When *CH3CH2I → *C2H5 + *I on Ir(111) predosed with fluorine to 11.6 atoms nm⁻² (1.03 nm² of surface per periodic cell) is calculated with harmonic transition-state theory on r2SCAN+rVV10//rev-vdW-DF2 (remark: the same calculation in rev-vdW-DF2 missed its lab check on clean surfaces' barriers), the log10 of the forward rate constant in s⁻¹ (200 °C) is 9.3, the log10 of the forward rate constant in s⁻¹ (300 °C) is 10.0, the log10 of the forward rate constant in s⁻¹ (400 °C) is 10.5 and the log10 of the backward rate constant in s⁻¹ (300 °C, per site at unit coverages) is -1.6. When one O atom on free-standing graphene with a Stone-Wales defect (at the transition state for passing through) is calculated with r2SCAN+rVV10 (remark: bonds of the sheet break open), the distance from the sheet's mid-plane is 0.05 Å, the Bader charge of O is -1.29 e, the magnetic moment in the PAW sphere of O is 0.00 μB, the shortest distance from the guest O to the sheet's C is 1.29 Å, the largest displacement of an atom of the sheet is 0.87 Å and the deformation energy of the sheet is 4.92 eV. We ran DD-PBE0 on HSE06 geometries on the (Ti(Si)–Cl(C)) defect complex in 4H-SiC (4H polytype, charge +2, spin 1/2, on the quasi-cubic site of C and the quasi-cubic site of Si, about Cs symmetry, nucleus: Si with 4 C at 1.85 to 1.94 Å, 2.67 Å from the atom with the most spin, mean of 2 alike) and found that its net spin on the atom (in its Voronoi cell) is 0.021 electrons. We ran ωB97X-D3(BJ) on gaseous S(OtBu)2⁺ (doublet, cation of: bis(tert-butoxo)sulfur) and found that its zero-point energy is 6.918 eV. When the (Zr(Y)–Hf(Y)) defect complex in bixbyite Y2O3 (charge +1, spin 1/2, on the Y site with 6 O at a mean 2.28 Å and the Y site with 6 O at a mean 2.28 Å, about C1 symmetry, nucleus: Y with 6 O at 2.24 to 2.36 Å, 3.83 Å from the atom with the most spin) is calculated with r2SCAN on HSE06 geometries (remark: hardly checked against measurements for such a metal; the isotropic part lacks core polarization), the isotropic ⁸⁹Y hyperfine coupling a is -3.64 MHz and the axial ⁸⁹Y hyperfine coupling b (A∥ = a + 2b) is -1.86 MHz. When a free-standing (101) film of 8 cation layers cut from polar orthorhombic (Pca21) ZrO2 (polar axis c, 1×2 cell, with 3 × (F⁻ added on the positive face and O replaced by F on the negative face) per 74 Å² cell) is calculated with one-shot HSE06 on r2SCAN+rVV10 orbitals and geometries (remark: not checked against measurements; the bare film is only metastable), the change in ionisation energy from the bare film (from the bulk band edge, mean of both faces) is 0.62 eV. We ran r2SCAN-D4//ωB97X-D3(BJ) on the gas-phase abstraction by F from Al(CH3CH(CH3)O)(CH3)2, giving Al(CH3C(CH3)O)(CH3)2 + HF and found that its reaction enthalpy at 298 K is -192.4 kJ/mol. We ran r2SCAN+rVV10 on the band of the O-H stretch of weakly hydrogen-bonded OH bonded to Si (3 modes per cell) at the reacting site before the step La-O-H* + HfCl4 → La-O-HfCl3* + HCl (earlier: LaCp3 binds at O-H and loses Cp as CpH, then H2O replaces the grafted group's Cp with OH, releasing CpH (twice)) on α-cristobalite SiO2(101) surface with 4.9 single silanol groups per nm² (cell covering 1.6 square nanometres) (remark: such values missed their lab check in r2SCAN+rVV10; other bonds also changed, which the equation doesn't show) and found that its harmonic wavenumber of the band's lowest mode is 3751 cm-1, its harmonic wavenumber of the band's highest mode is 3784 cm-1, its harmonic wavenumber (as seen by a field normal to the surface) is 3767 cm-1 and its harmonic wavenumber (as seen by a field parallel to the surface) is 3760 cm-1. We ran r2SCAN with semicore states on an O atom (bonded to 1 Ga and 3 Zn at 1.89 to 2.33 Å) in amorphous GaZnO_x (Ga/Zn = 2/1) (no defects, quench #7) (remark: such values missed their lab check; a learned potential made the glass) and found that its quadrupole coupling C_Q of ¹⁷O is 3.68 MHz. When Cl trapped at a vacancy in Au in Fm-3m (Cl next to 12 Au) is calculated with r2SCAN, the Bader charge of Cl is -0.43 e and the Bader volume of Cl is 17.4 Å³. When interstitial F in Ta5N6 in P63/mcm (under 1 bar each of HF and H2, if no compound forms) is calculated with r2SCAN+rVV10 on rescaled r2SCAN geometries (remark: not checked against measurements; the real crystal is probably full of vacancies, unlike this ideal one), the log10 of the solubility in F atoms per host atom (100 °C) is -36.7, the log10 of the solubility in F atoms per host atom (400 °C) is -22.6 and the log10 of the solubility in F atoms per host atom (800 °C) is -16.0. When Ge–N bond cleavage in GeF3-NHGe(OH)3 (a cluster model of an oxidized germanium nitride surface) by OH⁻ in aqueous solution (3 additional explicit water molecules, 1 M etchant, associative mechanism) is calculated with LC-ωPBE-D3(BJ)/SMD//B3LYP-D4 (remark: this method missed its lab check), the Gibbs energy barrier at 25 °C (largest rise from the reactants or any minimum reached first) is 41.7 kJ/mol and the log10 of the Eyring rate per bond in s⁻¹ (25 °C, 1 mol/L of etchant) is 5.5.